DFT results

compound; case; functional; remark; result
clean (-111) surface of monoclinic ZrO2; ordered monolayer of the phosphonic acid C4H11O3P (R-PO(OH)2 → RPO3H* + H*, R = butyl, H* on a surface anion), molecules packed at 4.51 per nm², 2 to a cell; rev-vdW-DF2; a proton has passed between the heads, so the equation gives their average form; "number of tail bonds in the gauche conformation 0 per cell; average number of molecule–surface bonds 1.5 per molecule; mean bond length between adsorbate O and surface Zr 2.18 Å"
clean Cu(100); ordered monolayer of the carboxylic acid C9H18O2 (R-COOH → RCOO* + ½ H2, R = octyl), molecules packed at 4.51 per nm², 2 to a cell; rev-vdW-DF2; -; "number of tail bonds in the gauche conformation 0 per cell; average number of molecule–surface bonds 3 per molecule; mean bond length between adsorbate O and surface Cu 2.10 Å"
TiO2(101) (anatase, clean surface); ordered monolayer of the amine C12H27N (R-NH2 → RNH2*, R = dodecyl), molecules packed at 2.58 per nm², 1 to a cell; rev-vdW-DF2; -; "number of tail bonds in the gauche conformation 0 per cell; average number of molecule–surface bonds 1 per molecule; N(molecule)–Ti(surface) bond length 2.29 Å"
bare monoclinic WO3(001); ordered monolayer of the carboxylic acid C9H18O2 (R-COOH → RCOO* + H*, R = octyl, H* on a surface anion), 3.69 molecules per nm², 2 per cell; rev-vdW-DF2; protons moved, so the layer isn't quite the equation's product; "number of tail bonds in the gauche conformation 0 per cell; average number of molecule–surface bonds 1 per molecule; mean bond length between adsorbate O and surface W 2.24 Å"
bare (0001)-oriented α-Al2O3 substrate; ordered monolayer of the sulfonic acid C4H10O3S (R-SO3H → RSO3* + H*, R = butyl, H* on a surface anion), molecules packed at 5.11 per nm², 1 to a cell; rev-vdW-DF2; -; "number of tail bonds in the gauche conformation 0 per cell; average number of molecule–surface bonds 2 per molecule; mean bond length between adsorbate O and surface Al 1.99 Å"
clean Au(111); ordered monolayer of the thiol C4H10S (R-SH → RS* + ½ H2, R = butyl), molecules packed at 5.49 per nm², 2 to a cell; rev-vdW-DF2; "without the metal adatoms that real thiolates bind; without the herringbone reconstruction"; "number of tail bonds in the gauche conformation 0 per cell; average number of molecule–surface bonds 1.5 per molecule; mean bond length between adsorbate S and surface Au 2.44 Å"
bare Ru(0001); ordered monolayer of the sulfonic acid C12H26O3S (R-SO3H → RSO3* + ½ H2, R = dodecyl), 4.54 molecules per nm², 2 per cell; rev-vdW-DF2; -; "number of tail bonds in the gauche conformation 0 per cell; average number of molecule–surface bonds 3 per molecule; mean bond length between adsorbate O and surface Ru 2.21 Å"
clean (-111) surface of monoclinic HfO2; ordered monolayer of the carboxylic acid C5H10O2 (R-COOH → RCOO* + H*, R = butyl, H* on a surface anion), molecules packed at 2.29 per nm², 1 to a cell; rev-vdW-DF2; -; "number of tail bonds in the gauche conformation 0 per cell; average number of molecule–surface bonds 2 per molecule; mean bond length between adsorbate O and surface Hf 2.19 Å"
clean Mo(110); ordered monolayer of the phosphonic acid C11H23O3P (R-PO(OH)2 → RPO3H* + ½ H2, R = undec-10-enyl), molecules packed at 3.58 per nm², 1 to a cell; rev-vdW-DF2; -; "number of tail bonds in the gauche conformation 0 per cell; average number of molecule–surface bonds 3 per molecule; mean bond length between adsorbate O and surface Mo 2.25 Å"
bare (100) surface of TiN; ordered monolayer of the phosphonic acid C12H27O3P (R-PO(OH)2 → RPO3* + H2, R = dodecyl), molecules packed at 3.2 per nm², 2 to a cell; rev-vdW-DF2; -; "number of tail bonds in the gauche conformation 0 per cell; average number of molecule–surface bonds 3 per molecule; mean bond length between adsorbate O and surface Ti 2.01 Å"
bare (111) surface of Cu2O; ordered monolayer of the phosphonic acid C6H6F9O3P (R-PO(OH)2 → RPO3H* + H*, R = 1H,1H,2H,2H-perfluorohexyl, H* on a surface anion), molecules packed at 1.61 per nm², 1 to a cell; rev-vdW-DF2; "a non-stoichiometric surface may be more stable; protons moved, so the layer isn't quite the equation's product; includes a rearrangement of the surface"; "number of tail bonds in the gauche conformation 0 per cell; average number of molecule–surface bonds 1 per molecule; O(molecule)–Cu(surface) bond length 1.84 Å"
H/Si(111) (1 ML, on-top sites); ordered monolayer of the alkyne C10H18 (Si-H* + R-C≡CH → Si-CH=CHR*, R = octyl), molecules packed at 5.21 per nm², 2 to a cell; rev-vdW-DF2; -; "number of tail bonds in the gauche conformation 0 per cell; average number of molecule–surface bonds 1 per molecule; mean bond length between adsorbate C and surface Si 1.89 Å"